DD-RSH-CAM gives a Cd substitutional on Dy (CdDy) in cubic Dy2O3 (on the 8a site with 6 O neighbours at a mean 2.28 Å) (remark: this charge state isn't settled) a r_min(Cd–O), charge state q = +1 of 2.19 Å, an off-center distance of the Cd dopant, charge state +1 of 0.31 Å, a r_min(Cd–O), charge state q = -1 of 2.32 Å, an off-center distance of the Cd dopant, charge state -1 of 0.01 Å, a r_min(Cd–O), charge state q = -3 of 2.63 Å and an off-center distance of the Cd dopant, charge state -3 of 0.77 Å.
DD-RSH-CAM predicts that Cd on Pb's site in Pb2ZrTiO6 (R3m) (on the 3a site with 9 O neighbours at a mean 2.77 Å) (remark: this charge state isn't settled) has a r_min(Cd–O), charge state q = 0 of 2.27 Å, an off-center distance of the Cd dopant, charge state 0 of 0.49 Å, a r_min(Cd–O), charge state q = -1 of 2.46 Å, an off-center distance of the Cd dopant, charge state -1 of 0.10 Å, a r_min(Cd–O), charge state q = -2 of 2.85 Å and an off-center distance of the Cd dopant, charge state -2 of 0.30 Å.